We ran PBEsol on MgLa2Ni2 (space group P4/mbm) (+2% biaxial strain in the (001) plane) and found that its strain normal to the (001) plane is -2.309 %.

When tetragonal MoCrNi₂ (space group P4/mmm, no. 123) (-1.2% biaxial strain in the (001) plane) is calculated with PBE (remark: doubtful), the strain normal to the (001) plane is 1.277 %.